Calculated properties

When paolovite (Pd2Sn) is calculated with PBEsol+SOC, the ħΩ_p is 4.7 eV, the rms Fermi velocity √⟨v_F²⟩ is 0.60 ×10⁶ m/s, the ħω_ln is 9.0 meV, the Allen–Dynes root-mean-square phonon frequency ω_2 is 12 meV, the Eliashberg function moment 2∫ω α²F(ω) dω is 50 meV² and the phonon energy ħω where cumulative λ(ω) reaches λ/2 is 9.4 meV.
When tetragonal LaIr2GeSi (I4mm, tetragonal) is calculated with r2SCAN meta-GGA, the ħΩ_p is 4.1 eV, the rms Fermi velocity √⟨v_F²⟩ is 0.63 ×10⁶ m/s, the total density of states at E_F (spin up + spin down) is 0.29 per eV per atom, the electron-phonon coupling strength is 0.25, the transport electron-phonon coupling constant is 0.25 and the phonon energy at which the cumulative transport electron-phonon coupling reaches half its total is 14 meV.
We ran r2SCAN meta-GGA on rhombohedral Mg2Ni3P (R-3m, rhombohedral) and found that its plasma energy ħω_p along a is 3.7 eV and its ω_p (E ∥ c) is 7.0 eV.
In the lab, CsC8 (phase not stated) shows a plasma energy of 2 eV (single crystal, along c, approximate, effective Drude value, E parallel to c, polarized optical reflectance). We ran r2SCAN meta-GGA on hexagonal caesium graphite (CsC8) (P6/mmm, hexagonal) and found that its ħΩ_p is 3.9 eV, its rms Fermi velocity √⟨v_F²⟩ is 0.62 ×10⁶ m/s, its total density of states at E_F (spin up + spin down) is 0.22 per eV per atom, its electron-phonon coupling strength is 0.38, its transport electron-phonon coupling constant is 0.41 and its phonon energy at which the cumulative transport electron-phonon coupling reaches half its total is 86 meV.